First-principles data

crystal; system; functional; remark; result
a-La2O3/a-SiO2 interface with a nearby oxygen vacancy; distance to interface 2 = 4.6 Å, in a-SiO2, Si coordination number 2; HSE06 hybrid DFT; one site in one model; "net spin polarization N↑ − N↓ in charge state -2 0.00 μB; shortest Si···Si separation across the vacancy, charge state -2 2.46 angstrom"
O interstitial near the o-Hf0.5Zr0.5O2(100)/a-SiO2 interface; 1.6 Å into the orthorhombic Hf0.5Zr0.5O2 from interface 2, bonded to 2 Hf + 1 O + 1 Zr at charge +2, bonded to 1 Hf + 2 Zr at charge -2; HSE06 hybrid DFT; "one site in one model; its depth differs with its charge"; "net spin polarization N↑ − N↓ in charge state +2 0.00 μB; shortest bond distance from the O atom, to a neighboring O, charge state +2 1.448 angstrom; q_IAO(O), charge state +2 -0.42 e"
V_O+F near the SiO2/relaxed Si0.25Ge0.75(001) interface; 0.0 Å from interface 1 on the amorphous SiO2 side; HSE06 hybrid DFT; "one site in one model; its depth differs with its charge"; "net spin polarization N↑ − N↓ in charge state 0 1 μB; d(F–Si), shortest bond of the F atom, q = 0 1.591 angstrom; q_IAO(F), charge state 0 -0.54 e; largest atomic Hirshfeld spin population, on Si, charge state 0 0.53 μB"
N on O's site with added H near the interface of amorphous HfO2 on amorphous In3GaZn2O8; 2.6 Å into the amorphous In3GaZn2O8 from interface 1; HSE06 hybrid DFT; one site in one model; net spin polarization N↑ − N↓ in charge state 0 0.00 μB
a C vacancy with added 2 H near the interface of nitrided SiO2 on the polar faces of 4H-SiC; 3.8 Å into the 4H-SiC from interface 1, the Si face, (0001), of 4H-SiC against nitrided SiO2; HSE06 hybrid DFT; one site in one model; "net spin polarization N↑ − N↓ in charge state -1 1 μB; largest atomic Hirshfeld spin population, on Si, charge state -1 0.16 μB"
interstitial In near the interface of amorphous HfO2 on amorphous InGaZn4O7; 2.7 Å into the amorphous HfO2 from interface 1, bonded to 5 O at charge +3, bonded to 2 Hf + 3 O at charge +1; HSE06 hybrid DFT; one site in one model; "net spin polarization N↑ − N↓ in charge state +1 0.00 μB; d(In–O), shortest bond of the In atom, q = +1 2.134 angstrom; q_IAO(In), charge state +1 0.42 e"
a Ga vacancy near the interface of pseudomorphic Al0.25Ga0.75N on GaN(0001); 1.0 Å into the Al0.25Ga0.75N from interface 2, the N face, (000-1), of GaN against Al0.25Ga0.75N, at a site bonded to 4 N; HSE06 hybrid DFT; "one site in one model; the defect moves or rebonds away from this site"; "net spin polarization N↑ − N↓ in charge state +3 0.00 μB; shortest N···N separation across the vacancy, charge state +3 1.26 angstrom"
Ge on Si's site near the interface of SiO2 on Si(001) (model 3); distance to interface 2 = 1.6 Å, in a-SiO2, O coordination number 4; HSE06 hybrid DFT; one site in one model; "net spin polarization N↑ − N↓ in charge state 0 0.00 μB; d(Ge–O), shortest bond of the Ge atom, q = 0 1.717 angstrom; q_IAO(Ge), charge state 0 1.71 e"
V_O with NH added, near the amorphous Al2O3/amorphous InGaZnO4 interface; 0.4 Å from interface 2 on the amorphous Al2O3 side; HSE06 hybrid DFT; "one site in one model; the passivant doesn't stay bonded at the defect"; net spin polarization N↑ − N↓ in charge state +6 0.00 μB
Ge on Ga's site with added H near the interface of Al2O3 on cation-terminated In0.5Ga0.5As(001); 3.6 Å inside In0.5Ga0.5As from interface 1, the cation-terminated top In0.5Ga0.5As (001) surface capped by Al2O3; HSE06 hybrid DFT; "one site in one model; the passivant doesn't stay bonded at the defect"; net spin polarization N↑ − N↓ in charge state +2 0.00 μB
one Se atom on free-standing monolayer 1H-MoS2 with two S vacancies, one in each face and as close as they can be; at the transition state for passing through; HSE06-D3(BJ) on r²SCAN+rVV10 geometries; bonds of the sheet break open; "total spin magnetic moment 2 μB; largest counter-aligned local moment, magnitude within its PAW sphere 0.11 μB; largest on-site moment in the PAW sphere, magnitude 0.67 μB; computed electronic bandgap at the Gamma point (periodic sheet, 79 atoms) 1.32 eV"
a-Y2O3/a-SiO2 interface with a nearby oxygen vacancy; distance to interface 1 = 5.6 Å, in a-SiO2, Si coordination number 2; HSE06 hybrid DFT; one site in one model; "net spin polarization N↑ − N↓ in charge state 0 0.00 μB; shortest Si···Si separation across the vacancy, charge state 0 2.36 angstrom"
oxygen vacancy near the a-SiO2/β-Ga2O3(-201) interface; distance to interface 2 = 0.4 Å, in a-SiO2, nearest neighbors 2 × Ga, 1 × Si; HSE06 hybrid DFT; one site in one model; "net spin polarization N↑ − N↓ in charge state +1 1 μB; minimum cross-vacancy Si-Ga distance, q = +1 3.21 angstrom; largest atomic Hirshfeld spin population, on Ga, charge state +1 0.63 μB"
molybdenum vacancy close to the a-HfO2/ML-MoS2 interface; in monolayer MoS2, 3.1 Å from interface 2, coordinated by 6 S; HSE06+D3(BJ); "one site in one model; the carrier is trapped on other atoms nearby"; "net spin polarization N↑ − N↓ in charge state -2 0.00 μB; shortest S···S separation across the vacancy, charge state -2 2.03 angstrom"
C on O's site with added H near the interface of amorphous Al2O3 on amorphous InGa3Zn2O8; 5.9 Å into the amorphous InGa3Zn2O8 from interface 1; HSE06 hybrid DFT; one site in one model; "net spin polarization N↑ − N↓ in charge state +2 1 μB; largest atomic Hirshfeld spin population, on C, charge state +2 0.52 μB"
an O vacancy near the interface of Al2O3 on As-terminated GaAs(001); 5.9 Å into the amorphous Al2O3 from interface 1, the upper As-terminated (001) face of GaAs against Al2O3, at a site bonded to 3 Al; HSE06 hybrid DFT; one site in one model; "net spin polarization N↑ − N↓ in charge state +2 0.00 μB; shortest Al···Al separation across the vacancy, charge state +2 4.51 angstrom"
substitutional N on an O site with added H near the amorphous Al2O3/amorphous InGaZn4O7 interface; 2.2 Å from interface 1 on the amorphous InGaZn4O7 side; HSE06 hybrid DFT; "one site in one model; the passivant doesn't stay bonded at the defect; its depth differs with its charge"; net spin polarization N↑ − N↓ in charge state +6 0.00 μB
an O vacancy with 2 N in place of 2 O beside it near the interface of amorphous Al2O3 on amorphous SiO2; 1.2 Å into the amorphous Al2O3 from interface 1; HSE06 hybrid DFT; one site in one model; net spin polarization N↑ − N↓ in charge state -2 0.00 μB
interstitial H near the interface of Si2N2O on Si(001); 0.4 Å into the amorphous Si2N2O from interface 2, bonded to 1 N at charge +1, bonded to 1 N at charge -1; HSE06 hybrid DFT; "one site in one model; the H stays a proton, with its electrons on the stack's own atoms"; "net spin polarization N↑ − N↓ in charge state 0 1 μB; d(H–N), shortest bond of the H atom, q = 0 1.009 angstrom; q_IAO(H), charge state 0 0.32 e; largest atomic Hirshfeld spin population, on Si, charge state 0 0.41 μB"
Ga vacancy with 3 added H near the amorphous SiO2/amorphous InGaZnO4 interface; 2.6 Å from interface 1 on the amorphous InGaZnO4 side; HSE06 hybrid DFT; one site in one model; "net spin polarization N↑ − N↓ in charge state +1 1 μB; largest atomic Hirshfeld spin population, on O, charge state +1 0.88 μB"
a-ZrO2/a-SiO2 interface with a nearby oxygen vacancy; distance to interface 2 = 1.4 Å, in a-SiO2, nearest neighbors 2 × Si, 1 × Zr; HSE06 hybrid DFT; one site in one model; "net spin polarization N↑ − N↓ in charge state -1 1 μB; minimum cross-vacancy Si-Zr distance, q = -1 2.79 angstrom; largest atomic Hirshfeld spin population, on Zr, charge state -1 0.71 μB"
interstitial H near the Ge(001)/GeO2 interface; d = 0.3 Å from interface 2 into a-GeO2, bonding: 1 O (q = +1), 1 Ge (q = -1); HSE06 hybrid DFT; "one site in one model; its rebonding leaves an atom further out short of a bond"; "net spin polarization N↑ − N↓ in charge state -1 0.00 μB; d(H–Ge), shortest bond of the H atom, q = -1 1.528 angstrom; q_IAO(H), charge state -1 -0.04 e"
Al replacing In near the interface of an amorphous Al2O3 layer on amorphous In3GaZn2O8; distance to interface 1 = 2.3 Å, in a-In3GaZn2O8, O coordination number 5; HSE06 hybrid DFT; one site in one model; "net spin polarization N↑ − N↓ in charge state +1 1 μB; d(Al–O), shortest bond of the Al atom, q = +1 1.769 angstrom; q_IAO(Al), charge state +1 1.22 e; largest atomic Hirshfeld spin population, on O, charge state +1 0.55 μB"
O vacancy with added S near the amorphous HfO2/amorphous SiO2 interface; 1.2 Å from interface 1 on the amorphous HfO2 side; HSE06 hybrid DFT; "one site in one model; the passivant doesn't stay bonded at the defect"; "net spin polarization N↑ − N↓ in charge state +6 0.00 μB; d(S–O), shortest bond of the S atom, q = +6 1.507 angstrom; q_IAO(S), charge state +6 1.73 e"
oxygen vacancy near the HfO2/Ge(001) interface; in a-HfO2 at a distance of 4.6 Å from interface 1, where the upper Ge(001) surface meets HfO2, at a position bonded to 3 Hf; HSE06 hybrid DFT; one site in one model; "net spin polarization N↑ − N↓ in charge state +2 0.00 μB; shortest Hf···Hf separation across the vacancy, charge state +2 4.08 angstrom"
one F atom on free-standing pristine graphene; at the transition state for passing through; HSE06-D3(BJ) on r²SCAN+rVV10 geometries; bonds of the sheet break open; total spin magnetic moment 1 μB
an N vacancy with added H near the interface of Al2SiO5 on GaN(0001); 1.5 Å into the GaN from interface 1, the Ga face, (0001), of GaN against Al2SiO5; HSE06 hybrid DFT; "one site in one model; the passivant doesn't stay bonded at the defect"; "net spin polarization N↑ − N↓ in charge state +1 1 μB; d(H–N), shortest bond of the H atom, q = +1 1.018 angstrom; q_IAO(H), charge state +1 0.28 e; largest atomic Hirshfeld spin population, on Ga, charge state +1 0.33 μB"
a-HfO2/a-Al2O3 interface with a nearby oxygen vacancy; distance to interface 1 = 0.9 Å, in a-HfO2, nearest neighbors 1 × Al, 2 × Hf; HSE06 hybrid DFT; one site in one model; "net spin polarization N↑ − N↓ in charge state 0 0.00 μB; minimum cross-vacancy Al-Hf distance, q = 0 3.13 angstrom"
carbon in place of oxygen plus added hydrogen close to where amorphous Al2O3 meets the (001) surface of bixbyite-phase In2O3; in bixbyite In2O3, 2.5 Å from interface 1; HSE06 hybrid DFT; "one site in one model; the passivant doesn't stay bonded at the defect; its depth differs with its charge"; net spin polarization N↑ − N↓ in charge state +7 0.00 μB
one S atom on free-standing monolayer h-BN with a four-atom hole (one N and its three neighbours); TS geometry for crossing the membrane; RPBE-D3(0) on r²SCAN+rVV10 geometries; "bonds of the sheet break open; the top is no saddle, but the path's highest minimum"; "total spin magnetic moment 2 μB; largest counter-aligned local moment, magnitude within its PAW sphere 0.17 μB; largest on-site moment in the PAW sphere, magnitude 0.38 μB"
a C dangling bond (backed by three Si) with added Cl near the interface of Al2O3 on 4H-SiC(0001); 1.1 Å into the 4H-SiC from interface 2, the C face, (000-1), of 4H-SiC against Al2O3; HSE06 hybrid DFT; "one site in one model; the passivant doesn't stay bonded at the defect; the defect moves or rebonds away from this site; its depth differs with its charge"; "net spin polarization N↑ − N↓ in charge state -2 0.00 μB; d(Cl–Al), shortest bond of the Cl atom, q = -2 2.302 angstrom; q_IAO(Cl), charge state -2 -0.06 e"
N on O's site with added H near the interface of amorphous HfO2 on amorphous InGa3Zn2O8; 0.6 Å into the amorphous InGa3Zn2O8 from interface 1; HSE06 hybrid DFT; "one site in one model; the passivant doesn't stay bonded at the defect"; "net spin polarization N↑ − N↓ in charge state +3 1 μB; largest atomic Hirshfeld spin population, on N, charge state +3 0.60 μB"